Relaxed structures from a DFT study of Hf on La's site next to Sr on La's site in La2O3 (P-3m1)

They can include metastable forms, forms that only their symmetry keeps from distorting, and reference structures, such as a clean host or a free molecule. Many lattices were held, and may come from another functional. Learned potentials proposed many of the starting structures, and made any amorphous part.

A supercell with the defect (1 Hf, 46 La, 72 O and 1 Sr atoms, charge +1, net moment 1 μB), relaxed in HSE06:
120
Lattice="0 13.6321 0 11.8057 -6.816 0 0 -6.816 -12.254" pbc="T T T"
O 5.92 -10.206 -12.239
O 7.875 -6.838 -12.234
O 9.853 -3.444 -12.249
O 2.061 -3.276 -12.175
O 11.617 -0.295 -12.102
La 11.788 -11.394 -10.793
La 3.912 -4.573 -10.752
La 3.966 2.328 -10.767
La 1.865 5.704 -10.766
La 6.01 -8.008 -10.706
La 9.872 -7.97 -10.734
La 7.863 -4.567 -10.745
La 11.774 -4.531 -10.712
La 9.826 -1.16 -10.71
La 1.952 -1.055 -10.719
La 5.874 -1.139 -10.74
La 7.893 2.243 -10.738
O 5.86 -5.724 -10.159
O 3.898 -2.291 -10.152
O 3.94 4.637 -10.184
O 7.914 -9.12 -10.067
O 1.934 -5.668 -10.079
O 9.84 -5.688 -10.08
O 0.027 -2.305 -10.108
O 7.805 -2.307 -10.1
O 5.907 1.135 -10.125
O 9.847 1.142 -10.065
O 1.972 1.194 -10.116
O 11.79 -2.329 -10.001
O 3.961 2.323 -8.372
O 11.801 -11.382 -8.266
O 5.965 -7.96 -8.296
O 9.855 -7.961 -8.308
O 3.934 -4.553 -8.33
O 7.834 -4.575 -8.331
O 1.979 -1.096 -8.338
O 5.854 -1.123 -8.333
O 9.805 -1.14 -8.26
O 7.871 2.257 -8.292
O 1.947 5.69 -8.312
O 11.799 -4.563 -8.224
La 5.874 -5.681 -7.653
La 0.02 -2.281 -7.652
La 3.92 -2.291 -7.665
La 5.899 1.141 -7.661
La 2.009 1.165 -7.675
La 3.929 4.585 -7.679
La 9.805 -5.689 -7.648
La 7.826 -2.292 -7.635
La 11.788 -2.26 -7.631
La 9.842 1.135 -7.634
La 7.92 4.511 -7.617
La 1.962 7.95 -7.649
O 1.996 -3.363 -6.153
O 5.827 -3.357 -6.162
O 2.103 3.43 -6.152
O 3.991 6.823 -6.173
O 7.975 -6.77 -6.063
O 9.715 -3.401 -6.138
O 0.057 -0.104 -6.111
O 7.762 -0.007 -6.096
O 3.877 0.098 -6.117
O 5.896 3.391 -6.108
O 9.833 3.397 -6.135
O 0.01 6.742 -6.085
Sr 0.042 2.255 -4.823
La 3.928 2.323 -4.658
La 9.877 -7.912 -4.576
La 7.972 -4.556 -4.55
La 3.956 -4.509 -4.61
La 9.847 -1.182 -4.584
La 1.924 -1.1 -4.645
La 5.895 -1.108 -4.581
La 7.86 2.268 -4.607
La 11.799 2.262 -4.596
La 1.945 5.657 -4.588
La 5.933 5.709 -4.615
O 9.832 1.112 -3.968
O 7.884 4.548 -3.96
O 1.989 7.953 -3.971
O 5.93 7.989 -3.955
O 7.835 -2.267 -3.908
O 11.804 -2.329 -3.861
O 3.892 -2.232 -3.917
O 5.866 1.169 -3.901
O 3.971 4.58 -3.93
O 0.026 11.34 -3.928
O 9.953 -5.641 -3.791
O 1.988 1.157 -3.791
O 9.837 -1.147 -2.158
O 1.926 -0.944 -2.152
O 11.803 2.241 -2.173
O 3.8 2.266 -2.17
O 7.869 2.265 -2.168
O 1.972 5.688 -2.162
O 5.939 5.716 -2.174
O 9.835 5.669 -2.174
O 3.945 9.13 -2.164
O 7.918 -4.556 -2.123
O 5.855 -1.102 -2.095
Hf 2.227 1.045 -1.76
La 7.86 -2.271 -1.497
La 3.886 -2.249 -1.526
La 9.835 1.128 -1.524
La 5.894 1.187 -1.518
La 7.884 4.547 -1.526
La 11.792 4.539 -1.489
La 0.003 4.582 -1.509
La 3.985 4.607 -1.539
La 1.983 7.965 -1.533
La 5.928 7.984 -1.524
La 9.873 -5.731 -1.444
O 0.618 2.154 -1.275
O 3.542 0.287 -0.279
O 5.862 3.39 -0.089
O 1.943 10.3 -0.067
O 9.857 -3.423 -0.022
O 0.009 6.748 -0.012
O 3.937 6.823 -0.037
O 7.959 6.843 -0.033
